Simulation summary

When BaSrTa2O6 (space group Fm-3m) is calculated with SevenNet-0 (machine-learned potential), the lowest optical phonon frequency at Γ (imaginary shown as negative) is 74.99 cm⁻¹.

We ran PBE on InAl3Sb4 (space group Pmm2) ((100) in-plane biaxial strain of -2.25%, no out-of-plane cell relaxation) and found that its lowest optical phonon frequency at Γ (imaginary shown as negative) is 41.29 cm⁻¹.

When Mo2Se3Te (space group P3m1) (-1.5% uniaxial strain along [11-20]) is calculated with PBE+D3(BJ), the lowest optical phonon frequency at Γ (imaginary shown as negative) is 30.37 cm⁻¹.

We ran MACE-MPA-0 (machine-learned potential) on Pt2GeSi (space group P21/m) and found that its lowest optical phonon frequency at Γ (imaginary shown as negative) is 29.91 cm⁻¹.

We ran SevenNet-l3i5 (machine-learned potential) on VRuO3 (space group R32) (remark: doubtful: it relaxed to a cell whose proportions differ from the given one's by over 8%) and found that its lowest optical phonon frequency at Γ (imaginary shown as negative) is 69.11 cm⁻¹.

When Ge2C (space group P-3m1) is calculated with PET-OMAD-S (machine-learned potential), the lowest optical phonon frequency at Γ (imaginary shown as negative) is 80.98 cm⁻¹.

When Co4Rh3Al7 (space group P3m1) is calculated with SevenNet-l3i5 (machine-learned potential), the lowest optical phonon frequency at Γ (imaginary shown as negative) is 29.67 cm⁻¹.

We ran PBE on In2PSb (space group P3m1) (on the lattice of In2PAs) and found that its lowest optical phonon frequency at Γ (imaginary shown as negative) is 11.68 cm⁻¹.

When In4PSb3 (space group Pmm2) is calculated with PET-MAD-S 1.6 (machine-learned potential), the lowest optical phonon frequency at Γ (imaginary shown as negative) is 42.70 cm⁻¹.

When FeB-type TiSi (space group Pnma) (+0.5% uniaxial strain along [010]) is calculated with PBEsol, the lowest optical phonon frequency at Γ (imaginary shown as negative) is 171.3 cm⁻¹.

When InAlSb2 (space group P-4m2) is calculated with PBE, the lowest optical phonon frequency at Γ (imaginary shown as negative) is 48.38 cm⁻¹.

When Zn2SSe (space group P-4m2) (-1% uniaxial strain along [100]) is calculated with PBEsol, the lowest optical phonon frequency at Γ (imaginary shown as negative) is 69.33 cm⁻¹.

When GaAl2As3 (space group P3m1) ((0001)-plane biaxial strain: +2.4%) is calculated with r2SCAN, the lowest optical phonon frequency at Γ (imaginary shown as negative) is 65.03 cm⁻¹.

We ran PBE on Ta2O5 (tantalum pentoxide) (space group Cmmm) (+3% strain along [100], no Poisson relaxation) and found that its lowest optical phonon frequency at Γ (imaginary shown as negative) is -88.60 cm⁻¹.

We ran bond-order (force field) on Cd2ZnTe3 (space group I-4m2) (-3% uniaxial strain along [001], other dimensions held) and found that its lowest optical phonon frequency at Γ (imaginary shown as negative) is 59.94 cm⁻¹.

We ran PBEsol on GaAl2B2As5 (space group Imm2) and found that its lowest optical phonon frequency at Γ (imaginary shown as negative) is 63.29 cm⁻¹.

We ran PET-OMat-S (machine-learned potential) on Pb3Hf3Al2C2 (space group P-4m2) and found that its lowest optical phonon frequency at Γ (imaginary shown as negative) is -76.19 cm⁻¹.

We ran PET-OMat-S (machine-learned potential) on MnAu2Al (space group Fm-3m) and found that its lowest optical phonon frequency at Γ (imaginary shown as negative) is 80.54 cm⁻¹.

When ScInGa2O6 (space group R3) is calculated with SevenNet-0+D3(BJ) (machine-learned potential), the lowest optical phonon frequency at Γ (imaginary shown as negative) is 145.1 cm⁻¹.

We ran r2SCAN on InGaN2 (space group P3m1) ((0001)-plane biaxial strain: +1.5%) and found that its lowest optical phonon frequency at Γ (imaginary shown as negative) is 115.6 cm⁻¹.

We ran CHGNet 0.3.0+D3(BJ) (machine-learned potential) on CdI2-type hafnium diselenide ((0001) in-plane biaxial strain of -1.5%, no out-of-plane cell relaxation) and found that its lowest optical phonon frequency at Γ (imaginary shown as negative) is 101.5 cm⁻¹.

We ran PET-OMAD-S (machine-learned potential) on half-Heusler MgCuBi (space group F-43m) ((110)-plane biaxial strain: +2.25%) and found that its lowest optical phonon frequency at Γ (imaginary shown as negative) is 123.7 cm⁻¹.

We ran PET-OMat-S (machine-learned potential) on a 2D sheet of GaSe (gallium selenide) (under an in-plane biaxial strain of +2.25%) and found that its lowest optical phonon frequency at Γ (imaginary shown as negative) is 54.04 cm⁻¹.

When a 2D sheet of CoCl2 (cobalt chloride) (-0.75% uniaxial strain along the shortest lattice vector) is calculated with PW91, the lowest optical phonon frequency at Γ (imaginary shown as negative) is 152.3 cm⁻¹.

When Al3PAs2 (space group P3m1) is calculated with MACE-MPA-0 (machine-learned potential), the lowest optical phonon frequency at Γ (imaginary shown as negative) is 49.16 cm⁻¹.

When Fe2Mn (space group P-3m1) is calculated with MEAM (force field) (remark: not the ground state), the lowest optical phonon frequency at Γ (imaginary shown as negative) is 88.53 cm⁻¹.

When HfWO5 (space group Pm) is calculated with MACE-MPA-0 (machine-learned potential), the lowest optical phonon frequency at Γ (imaginary shown as negative) is -98.98 cm⁻¹.

We ran PET-OMAD-S (machine-learned potential) on Al3InP4 (space group P-43m) and found that its lowest optical phonon frequency at Γ (imaginary shown as negative) is 82.86 cm⁻¹.

When rhombohedral bismuth ((0001)-plane biaxial strain: -1.5%) is calculated with vdW-DF, the lowest optical phonon frequency at Γ (imaginary shown as negative) is 95.70 cm⁻¹.

We ran PBEsol on SrHfO3 (strontium hafnate) (space group P4/mbm) and found that its lowest optical phonon frequency at Γ (imaginary shown as negative) is 46.02 cm⁻¹, its ⟨ε∞⟩ is 4.447, its long-wavelength index of refraction (isotropic average) is 2.109 and its optical anisotropy Δn (ne − no) is 0.019.

We ran SevenNet-l3i5 (machine-learned potential) on CuGaO2 (copper gallium oxide) (space group P3m1) and found that its lowest optical phonon frequency at Γ (imaginary shown as negative) is 54.40 cm⁻¹.

We ran GFN1-xTB (tight binding) on Bi2Te2Se (space group R-3m) ((0001)-plane biaxial strain: -1.5%) and found that its lowest optical phonon frequency at Γ (imaginary shown as negative) is 41.04 cm⁻¹.